Calculated properties

Calculations on the gas-phase dissociative ionization e⁻ + InMe2(tBu) → InMe(tBu) + CH3⁺ + 2 e⁻ with ωB97M-V//ωB97X-D3(BJ) (remark: not checked against measurements) yield a thermochemical threshold at 0 K of 12.41 eV.